cubic ScAl3(111)/trigonal GeO2(10-10) by r²SCAN+rVV10 → minimum distance across the interface d_min 1.97 Å
tetragonal MoO2(100)/tetragonal BaTe2(112) by r²SCAN+rVV10 → minimum distance across the interface d_min 2.56 Å, dipole-induced potential shift at the interface 2.12 eV